Calculated properties

trigonal barium disilicide, uniaxial strain ∥ [11̄00]: -1% | DFT (LDA) | density of states N(E) averaged over approximately E_F ± 0.2 eV: 0.354 states/eV per atom | average band velocity magnitude at E_F: 6.036 10⁵ m/s | strain energy: 0.684 meV/atom | longitudinal stress in uniaxial tension (+) or compression (−): -0.925 GPa
vanadium monoselenide (space group Cmcm) | DFT-PBEsol | largest local spin magnetic moment μ_spin: 2.007 μB
Al₉Cu₄Ni₂ (space group P3̄m1) | PET-OMat-S (machine-learned potential) | second-order elastic constant C44: 59.35 GPa | Poisson's ratio (Voigt–Reuss–Hill average): 0.260 | v_L (polycrystal): 6.532 km/s | speed of sound (shear waves, polycrystal): 3.720 km/s | θ_D^el: 505.4 K
Zr₂HfS₃Se₃ (space group Cm), under biaxial strain of +1.6% in the (001) plane, other dimensions fixed | HSE06+D3(BJ) | calculated energy gap: 1.55 eV
Ir₃UB₂ (space group P6/mmm), uniaxial strain ∥ [0001]: +1% | PBEsol+SOC | density of states N(E) averaged over approximately E_F ± 0.2 eV: 1.003 states/eV per atom | largest local spin magnetic moment μ_spin: 1.545 μB | max. abs. orbital moment on a single atom: 1.560 μB
CuSe₂Br₆ (space group P1̄), pressure: 1 GPa | r²SCAN+D3(BJ) | volume per atom: 27.6 Å³/atom
IrPTe (space group Pmn2₁) | DFT-r2SCAN | directional harmonic mean hole mass ⟨1/m_h*⟩⁻¹: 0.270 m₀ | shear modulus (VRH average): 97.57 GPa | Hill Young's modulus E_H: 243.1 GPa | Poisson's ratio (Voigt–Reuss–Hill average): 0.246 | v_L (polycrystal): 5.362 km/s
AlFeKH₆ (space group P312) | DFT-PBEsol | wavenumber of the lowest-lying optical phonon at the Brillouin zone centre (negative if imaginary): 83.24 1/cm
AlGa₄N₂As₃ (space group R3m) | DFT-r2SCAN | formation energy: -0.31 eV/atom
LaBaNaBr₆ (space group P3) | M08-HX | calculated minimum direct band gap: 7.215 eV
HfOSe (space group P4/nmm), under biaxial strain of -2.25% in the (110) plane, other dimensions fixed | DFT-PBEsol | strain energy: 19.36 meV/atom | average in-plane stress (σ_xx + σ_yy)/2 (tensile > 0): -10.09 GPa
SO2 (space group Aea2), +0.8% uniaxial strain along [100] | B1WC | calculated minimum direct band gap: 5.008 eV | median of the optical transition energies: 11.22 eV